DFT results

La2Ni3PtSi4 [P-4m2]; r2SCAN meta-GGA; ε″ (interband, 0.5 eV): 50; ε″ (interband, 0.75 eV): 33; ε″ (interband, 1 eV): 25; ε″ (interband, 1.25 eV): 19; ε″ (interband, 1.5 eV): 17; ε″ (interband, 2 eV): 13
Bi4Mn3ScO12 [C2]; r²SCAN+U; formation energy relative to the convex hull: 29 meV per atom; ρ_calc: 8.04 g/cc; E_form (SOC): -1.828 eV atom⁻¹
SnO(SeO3) [Ima2]; r2SCAN meta-GGA; elastic modulus c44: 18.8 GPa; elastic modulus c55: 24.3 GPa; elastic modulus c66: 19.9 GPa
Ra2ScUO6 [Fm-3m]; r²SCAN+U; mean atomic volume: 16 Å^3/atom
BiCuSe3 [C2/m]; r²SCAN+rVV10; EFG Vzz (Bi): -13.9 ×10²¹ V/m²; Bi quadrupolar asymmetry parameter ηQ: 0.91; absolute value of the nuclear quadrupole coupling constant of bismuth: 142 MHz; frequency of the uppermost Bi NQR line: 22.0 MHz; EFG Vzz (Cu): -2.82 ×10²¹ V/m²; Cu quadrupolar asymmetry parameter ηQ: 0.29
SrAu2Sn3 [C2/m]; r2SCAN meta-GGA; electronic DOS at the Fermi energy: 0.33 per eV per atom
WOF3 [C2/m]; r²SCAN+U+rVV10; EFG Vzz (W): 23.8 ×10²¹ V/m²; W quadrupolar asymmetry parameter ηQ: 0.08
BaGaSn [P3m1]; r2SCAN meta-GGA; reflectance trough wavelength: 530 nm; reflectance at the dip: 35 %
ZrGaH [Pnma]; r2SCAN meta-GGA; (ρλ)_max (worst transport axis): 43.0 ×10⁻¹⁶ Ω m²
ThPdIn [P-62m]; r2SCAN meta-GGA; elastic modulus c11: 150 GPa; elastic modulus c12: 66.7 GPa; elastic modulus c13: 96.2 GPa; elastic modulus c33: 156 GPa; elastic modulus c44: 51.2 GPa
NaMnPdO4 [Imma]; r²SCAN+U; EFG Vzz (Na): 0.22 ×10²¹ V/m²; Na quadrupolar asymmetry parameter ηQ: 0.63; absolute value of the nuclear quadrupole coupling constant of sodium: 0.544 MHz; frequency of the uppermost Na NQR line: 0.289 MHz; EFG Vzz (Mn): -4.77 ×10²¹ V/m²; Mn quadrupolar asymmetry parameter ηQ: 0.80
La4GaSbN [Cmcm]; r²SCAN+rVV10; real part of the relative permittivity at 633 nm: 1.7; imaginary dielectric function ε2(633 nm): 12
CsCdAlCl6 [P312]; HSE06 hybrid DFT; theoretical VBM–CBM gap: 5.7 eV
Ba5P8 [C2/m]; r²SCAN+rVV10; energy offset between the first and second valence bands: 0.23 eV
Ta2VRu [P4/mmm]; r2SCAN meta-GGA; EFG Vzz (Ta): 4.86 ×10²¹ V/m²; Ta quadrupolar asymmetry parameter ηQ: 0.46; absolute value of the nuclear quadrupole coupling constant of tantalum: 373 MHz; frequency of the uppermost Ta NQR line: 78.2 MHz; EFG Vzz (V): -2.60 ×10²¹ V/m²; V quadrupolar asymmetry parameter ηQ: 0.00
NaRhCl4 [C2/c]; r²SCAN+rVV10; Rh 4d electron count per atom (filled states): 7.6; rhodium 4d band centre (filled states only, valence band top at zero): -2.11 eV; Cl 3p electron count per atom (filled states): 5.4; chlorine 3p band centre (filled states only, valence band top at zero): -2.67 eV
Ca2LaGeS4Cl3 [Cmc2_1]; r2SCAN meta-GGA; energy offset between the first and second valence bands: 0.03 eV
Sc2Zn15Al2 [R-3m]; r2SCAN meta-GGA; unscreened Drude ħω_p: 4.15 eV; smallest principal value of unscreened ħω_p: 3.89 eV; lowest plasmon frequency: 12.99 eV; percentage of solar radiation absorbed by an opaque slab: 36 %; light transmittance τv of a 10 nm layer: 12 %; energy width ΔE of the hyperbolic window: 0.00 eV
Cu5Zn6 [Immm]; r2SCAN meta-GGA; Cu 3d electron count per atom (filled states): 9.8; mean energy of the filled copper 3d states measured from the Fermi level: -3.41 eV; Zn 3d electron count per atom (filled states): 10; mean energy of the filled zinc 3d states measured from the Fermi level: -7.64 eV
CsTl2YF6 [R-3]; r²SCAN shifted to the HSE06 gap; zero-frequency electronic refractive index: 1.63; high-frequency dielectric constant: 2.67; refractive index at 589 nm: 1.66; birefringence in the long-wavelength limit: 0.021; 589 nm birefringence: 0.023; V-number: 38
Y2Ag6Al [P-3m1]; r2SCAN meta-GGA; unscreened Drude ħω_p: 4.40 eV; smallest principal value of unscreened ħω_p: 4.02 eV; lowest plasmon frequency: 9.77 eV; −ε′/ε″ (633 nm): 1.5; percentage of solar radiation absorbed by an opaque slab: 26 %; light transmittance τv of a 10 nm layer: 39 %
LaBi2Cu2O4Se2 [I4/mmm]; r²SCAN+rVV10; Drude plasma frequency: 1.79 eV; Fermi-surface rms average of vF: 3.25 ×10⁵ m/s; ρλ: 51.2 ×10⁻¹⁶ Ω m²; lowest plasma frequency ωp: 0.24 eV; maximum Drude plasma frequency: 2.18 eV; ρλ product along the best axis: 34.4 ×10⁻¹⁶ Ω m²
EuZnSn [Pnma]; r2SCAN meta-GGA; (ρλ)_max (worst transport axis): 64.0 ×10⁻¹⁶ Ω m²; spin polarisation of the current: 34 %
K3BiPu3Se8 [R-3m]; r²SCAN+rVV10; formation energy: -1.5 eV atom⁻¹